Calculated properties

pair of neutral Ca and Co atoms in vacuum, lowest-lying state found, rV(r)/(Z_1Z_2) in atomic units by scalar-relativistic r2SCAN (remark: not checked against measurements) => screening function Φ(R = 0.2 Å) 0.261, screening function Φ(R = 0.25 Å) 0.202, screening function Φ(R = 0.3 Å) 0.155, screening function Φ(R = 0.35 Å) 0.121, screening function Φ(R = 0.4 Å) 0.0970, screening function Φ(R = 0.45 Å) 0.0794
low-density amorphous structure of InGaZnO4 at 5.24 grams per cubic centimetre, Zn atom (bonded to 4 O at 1.88 to 2.13 Å), quenched structure 3, no defects by r2SCAN (remark: such values missed their lab check; a learned potential made the glass) => ⁶⁷Zn quadrupolar coupling constant C_Q -24.9 MHz, electric field gradient asymmetry parameter 0.69
InPt2Zr (Fm-3m), cell and coordinates from the r²SCAN meta-GGA by LAK + Boltzmann transport with a constant mean free path (remark: not checked against measurements; the lattice has imaginary phonons at 295 K in one or more functionals) => transverse Lorentz-force magnetoresistance Δρ/ρ (mean over three axes, B × MFP = 100 T nm) 1.5 %, transverse Lorentz-force magnetoresistance Δρ/ρ (mean over three axes, B × MFP = 1000 T nm) 46 %, orbital Δρ/ρ (B ∥ I, three-axis average, Bℓ = 100 T nm) 0.92 %, orbital Δρ/ρ (B ∥ I, three-axis average, Bℓ = 1000 T nm) 18 %
amorphous Al2O3 with 7.2 OH/nm², MoCl5 adsorbed on a full inhibitor layer of methanesulfonic acid (bound by MeSO3H + OH* → CH3SO3* + H2O; 3.6 per nm²), less one molecule per cell,, 1.11 nm² periodic slab model by transition-state theory on rev-vdW-DF2//r2SCAN+rVV10 (remark: not checked against measurements; one patch of a glass that a learned potential made; the adsorbed precursor has a lower state, perhaps behind a barrier; the slab has a lower form; with estimated vibrations) => E_a(molecular desorption, 400 °C) in the Arrhenius rate law 0.90 eV, log10 of the molecular desorption rate constant in s⁻¹ at 250 °C 8.7, log10 of the molecular desorption rate constant in s⁻¹ at 400 °C 10.6, log10 of the molecular desorption rate constant in s⁻¹ at 550 °C 11.9